{"formula": "tBuCOOH adsorbed on bare Ru(0001)", "case": "coverage 0.99 per nm², intact", "xc": "r2SCAN+rVV10", "shortest O_ads–Ru_surf bond distance [Å]": 2.13, "largest change in C-O bond length on adsorption [Å]": -0.048, "largest change in O-H bond length on adsorption [Å]": 0.036, "largest C-C bond length change, adsorbed minus free molecule [Å]": -0.010}